Task: estimate the DFT-r2SCAN result for CrAg3O4Cl (P4/nmm).
Answer: theoretical density 5.54 g/cm³, formation energy with respect to competing phases 3 meV/atom and energy of cohesion 3.80 eV atom⁻¹